Calculated properties

r²SCAN+rVV10 with HSE06 band edges gives Nb on Hf's site in Tl2HfSe3 in P21/m a ZPL energy for hole capture by the -1 charge state of 0.64 eV, a Franck–Condon shift for hole capture at charge -1 of 0.32 eV, a mean phonon energy of the q → q + 1 hole-capture transition with q = -1 of 20 meV, a lower-bound estimate of the Huang–Rhys parameter S for hole trapping in charge state -1 of 16.1, a classical energy barrier for hole capture by multiphonon emission at charge -1 of 0.08 eV and a PL peak position for radiative hole capture by the -1 charge state of 0.32 eV.
r2SCAN predicts that the (110) face of HfTi2Ni4Sb4 in I-42m (outermost layer Ni, subsurface Ti2Sb2) has a work function φ of 4.27 eV.
r²SCAN+rVV10 predicts that the (10-14) face of TlSmSe2 in R-3m (outermost layer Se, subsurface TlSm, from the bulk band edges) (remark: 4f levels left out) has an electron affinity of 2.88 eV.
r2SCAN gives the (10-10) surface of 4H-BaRhO3 in P63/mmc (ending in Ba2O2 over 2 O) a work function φ of 2.96 eV.
DD-RSH-CAM predicts that a missing oxygen atom (V_O) in Lu3AlO6 in Cmc2_1 (8b site (0.16, 0.02, 0.27)) (remark: further charges may be stable) has a (2+/+) level relative to the valence band maximum of 4.35 eV, a (2+/+) level's depth below the conduction band minimum of 2.90 eV, a (+/0) level relative to the valence band maximum of 5.26 eV and a (+/0) level's depth below the conduction band minimum of 1.99 eV.
r²SCAN with HSE06 band edges predicts that a missing sulfur atom (V_S) in Cu2In2SeS3 in C2 (growth environment most conducive to this defect, lattice site 4c (0.25, 0.74, 0.72)) has a formation energy for EF in the middle of the band gap of 1.08 eV.
r2SCAN gives NpAsSe in P21/m an atomic volume of 23.7 A^3/atom.
r2SCAN gives the (110) face of PrSiP3 in Pna2_1 (outermost layer Pr, subsurface P, Pr, SiP, SiP2, P, Si, 4 P, P and PrP2, from the bulk band edges) (remark: 4f levels left out) an electron affinity of 3.91 eV.
HSE06 gives the (010) face of Sr5CaTe6 in C2/m (outermost layer Sr2Te2, subsurface SrCaTe2, from the bulk band edges) an electron affinity of 2.43 eV.
r²SCAN+rVV10 gives the (001) surface of Mg2Cd2TeSe3 in C2 (ending in half a plane of Se over Cd, from the bulk band edges) an ionisation energy of 6.67 eV.
r²SCAN+U predicts that the (021) face of CoPdPt2O6 in Cmmm (outermost layer 2 O, subsurface O, from the bulk band edges) has an electron affinity of 5.11 eV.
HSE06 gives a lithium dopant on a zinc site (Li_Zn) in Zn5TeSe4 in I-4m2 (at (0, 0, 0.4) on a 4e lattice site) a (0/-) level relative to the valence band maximum of 0.09 eV and a (0/-) level's depth below the conduction band minimum of 1.98 eV.
HSE06 predicts that a missing strontium atom (V_Sr) in Sr3Ta6Si4O26 in P-62m has a (2+/+) level relative to the valence band maximum of 0.49 eV and a (2+/+) level's depth below the conduction band minimum of 4.22 eV.
r²SCAN+rVV10 predicts that the (2-1-16) face of InIrSe3 in R-3 (outermost layer Se, subsurface Se and In2Ir2Se2, from the bulk band edges) has an ionisation energy of 5.36 eV.
r²SCAN+rVV10 with HSE06 band edges gives an indium antisite on the aluminum site (In_Al) in InAl4Sb5 in Imm2 (Wyckoff position 4d (0, 0.2, 0.0), growth conditions most favorable for the defect) a formation energy for EF in the middle of the band gap of 0.00 eV.
r²SCAN+rVV10 with HSE06 band edges gives a fluorine dopant on a tellurium site (F_Te) in Cu2HgSnTe2Se2 in C2 (in the growth regime where the defect forms most readily) (remark: further charges may be stable) a formation energy for EF in the middle of the band gap of 1.35 eV.